Simulation summary

With r2SCAN+rVV10, we obtain for K2BeGeSe4 (#82) a nearest-neighbour bond length d(Be–Se) of 2.25 Å, a nearest-neighbour bond length d(Ge–Se) of 2.38 Å and a nearest-neighbour bond length d(K–Se) of 3.20 Å.

With r2SCAN, we obtain for FePdAu (Cmcm) a nearest-neighbour bond length d(Fe–Pd) of 2.64 Å and a shortest Au–Au distance of 2.76 Å.

Calculations on PbMn(SeO4)2 (#155) with r2SCAN+U yield a nearest-neighbour bond length d(Se–O) of 1.65 Å, a nearest-neighbour bond length d(Mn–O) of 2.21 Å and a nearest-neighbour bond length d(Pb–O) of 2.88 Å.

Calculations on PrPdI (#164) with r2SCAN+rVV10 yield a shortest Pd–Pd distance of 2.62 Å, a nearest-neighbour bond length d(Pr–Pd) of 2.98 Å and a nearest-neighbour bond length d(Pr–I) of 3.30 Å.

With r2SCAN, we obtain for Li3CuF7 (#8) a nearest-neighbour bond length d(Cu–F) of 1.78 Å and a nearest-neighbour bond length d(Li–F) of 1.81 Å.

Calculations on C18H9Cl3N6O3 (#2) with r2SCAN+rVV10 yield a nearest-neighbour bond length d(C–H) of 1.08 Å, a nearest-neighbour bond length d(C–N) of 1.32 Å, a nearest-neighbour bond length d(C–O) of 1.35 Å, a shortest C–C distance of 1.38 Å and a nearest-neighbour bond length d(C–Cl) of 1.73 Å.

With r2SCAN, we obtain for Rh3IrPt2 (#123) a nearest-neighbour bond length d(Rh–Ir) of 2.67 Å, a shortest Pt–Pt distance of 2.72 Å and a shortest Rh–Rh distance of 2.72 Å.

Calculations on LiCdPSe4 (#82) with r2SCAN+rVV10 yield a nearest-neighbour bond length d(P–Se) of 2.21 Å, a nearest-neighbour bond length d(Li–Se) of 2.52 Å and a nearest-neighbour bond length d(Cd–Se) of 2.64 Å.